First-principles data

DFT (PBEsol) gives Al2O3 [R-3] (-0.8% biaxial strain in the (0001) plane) an elastic strain energy of 2.158 meV per atom and an avg. in-plane stress (+ = tension) of -4.523 GPa.
PBE+D4 predicts that ordered Mg<sub>0.5</sub>Cd<sub>0.5</sub>S [P3m1] (uniaxial [11-20] strain of +3%) has an elastic strain energy of 2.915 meV per atom and a uniaxial stress σ (positive in tension) of 1.354 GPa.
r2SCAN meta-GGA gives ordered Al<sub>0.75</sub>In<sub>0.25</sub>As [P-43m] (ε = +1% along [110], all other strain components zero) an elastic strain energy of 0.995 meV per atom and a uniaxial stress σ (positive in tension) of 1.312 GPa.
PET-OMat-S (machine-learned potential) gives LiMnAsO<sub>4</sub> (lithium manganese arsenate) [I-4] (uniaxial [001] strain of -0.8%) an elastic strain energy of 0.055 meV per atom and a uniaxial stress σ (positive in tension) of -0.146 GPa.
DFT (PBEsol) gives BaCeNaO<sub>6</sub>Sb [F-43m] (uniaxial [111] strain of -1%) an elastic strain energy of 0.417 meV per atom and a uniaxial stress σ (positive in tension) of -1.136 GPa.
DFT (PBEsol) predicts that BiIn<sub>2</sub>Sb [R3m] (under biaxial strain of -1.6% in the (0001) plane) has an elastic strain energy of 4.639 meV per atom and an avg. in-plane stress (+ = tension) of -1.282 GPa.
rev-vdW-DF2 predicts that the cobalt platinum nickel silicide CoPt<sub>2</sub>NiSi<sub>4</sub> [Pm] (under biaxial strain of -3% in the (010) plane) has an elastic strain energy of 16.75 meV per atom and an avg. in-plane stress (+ = tension) of -7.065 GPa.
rigid-ion Morse (force field) predicts that ordered Mg<sub>0.2</sub>Zn<sub>0.8</sub>O [Cm] ((100) in-plane biaxial strain of +2%, no out-of-plane cell relaxation) has an elastic strain energy of 9.039 meV per atom and an avg. in-plane stress (+ = tension) of 5.890 GPa.